formula & system & theory & remark & mean length of the bonds involved in the stretch [Å] \\
\hline
Q³ α-cristobalite SiO$_2$(101) surface (4.9 SiOH nm⁻²) & band of the Hf-N stretch of NH2 bonded to Hf and N (mixed with the skeletal bend at NH bonded to Hf and N; one mode per cell) at the reacting site after the step O-HfCl3* + N2H4 → O-HfCl2(NHNH2)* + HCl (earlier: HfCl4 binds at O-H and loses Cl as HCl), in-plane cell area of 1.6 nm² & DFT (PBEsol) & the product may have lower forms & 2.272 \\
p(2×2) buckled-dimer reconstruction of clean Si(100) & band of the Si-N stretch of N bonded to two C and Si (mixed with the motion of the slab's own bonds; symmetric N-C stretch of CH3 bonded to N; one mode per cell) at the reacting site after the step SiMe3(NMe2) → SiMe3* + NMe2*, in-plane cell area of 1.2 nm² & DFT (PBEsol) & the product may have lower forms & 1.739 \\